Simulation summary

## amorphous In-Ga-Zn oxide (In:Ga:Zn = 5:1:6), O atom (bonded to 2 In and 1 Ga; 3.06 Å from the defect) at interstitial H (charge +1; as a hydroxyl; nearest metals Zn at 2.2 Å, Zn at 2.5 Å, In at 2.6 Å, In at 2.7 Å and Ga at 2.9 Å)
HSE06 on r2SCAN geometries results
remark: such values missed their lab check; a learned potential made the glass
quadrupole coupling C_Q of ¹⁷O: 5.42 MHz

## amorphous In-Ga-Zn-O (In:Ga:Zn = 2:1:1), O atom (bonded to 4 In at 2.04 to 2.35 Å), quenched sample no. 6, free of defects
r2SCAN with semicore states results
remark: such values missed their lab check; a learned potential made the glass
quadrupole coupling C_Q of ¹⁷O: -2.36 MHz

## InGaZnO₄ in the amorphous phase, O atom (bonded to 3 Ga; 3.63 Å from the defect) at an O vacancy (charge 0; the missing O was bonded to 1 In and 2 Ga; nearest metals Ga at 1.6 Å, Ga at 1.8 Å, In at 2.3 Å, Zn at 2.9 Å and Zn at 3.0 Å)
HSE06 on r2SCAN geometries results
remark: such values missed their lab check; a learned potential made the glass
quadrupole coupling C_Q of ¹⁷O: 5.29 MHz

## amorphous In-Ga-Zn oxide (In:Ga:Zn = 2:1:2), O atom (bonded to 1 In and 3 Zn; 3.50 Å from the defect) at an O vacancy holding two H (charge 0; as two H on metals; the missing O was bonded to 2 In and 2 Zn; nearest metals In at 2.2 Å, In at 2.2 Å, Zn at 2.6 Å, Zn at 3.1 Å and In at 3.7 Å)
HSE06 on r2SCAN geometries results
remark: such values missed their lab check; a learned potential made the glass
quadrupole coupling C_Q of ¹⁷O: 2.42 MHz

## amorphous In-Ga-Zn-O (In:Ga:Zn = 4:2:3), O atom (bonded to 1 In, 2 Ga and 1 Zn; 3.46 Å from the defect) at interstitial H (charge -1; as a hydroxyl; nearest metals Zn at 2.5 Å, In at 2.7 Å, In at 2.7 Å, In at 2.9 Å and Ga at 3.1 Å)
HSE06 on r2SCAN geometries results
remark: such values missed their lab check; a learned potential made the glass; it may ionize in a larger cell; metals trap two of the electrons, and in HSE06 such forms are almost never as stable as charge +1; the sign means little, as η is near 1
quadrupole coupling C_Q of ¹⁷O: -2.13 MHz

## amorphous In-Ga-Zn oxide (In:Ga:Zn = 1:2:1), O atom (bonded to 1 In and 2 Ga; 2.99 Å from the defect) at an O vacancy (charge 0; the missing O was bonded to 3 In and 1 Ga; nearest metals In at 1.3 Å, Ga at 2.0 Å, In at 2.4 Å, In at 2.5 Å and Zn at 3.1 Å)
HSE06 on r2SCAN geometries results
remark: such values missed their lab check; a learned potential made the glass
quadrupole coupling C_Q of ¹⁷O: 5.74 MHz

## amorphous oxide of In and Zn in the atomic ratio 1:5, O atom (bonded to 4 Zn; 3.64 Å from the defect) at interstitial H (charge -1; as H on metal; nearest metals Zn at 1.6 Å, Zn at 1.9 Å, Zn at 2.4 Å, Zn at 2.4 Å and Zn at 2.9 Å)
HSE06 on r2SCAN geometries results
remark: such values missed their lab check; a learned potential made the glass; usually not the lowest form at this charge
quadrupole coupling C_Q of ¹⁷O: 3.41 MHz

## amorphous In-Ga-Zn-O (In:Ga:Zn = 3:1:2), O atom (bonded to 2 In and 2 Zn; to 2 In and 1 Zn without the defect; 3.44 Å from the defect) at interstitial H (charge -1; as a hydroxyl; nearest metals In at 2.4 Å, In at 2.5 Å, Ga at 2.6 Å, Zn at 2.7 Å and Zn at 2.8 Å)
LAK on r2SCAN geometries results
remark: such values missed their lab check; a learned potential made the glass; metals trap two of the electrons, and in HSE06 such forms are almost never as stable as charge +1
quadrupole coupling C_Q of ¹⁷O: 2.62 MHz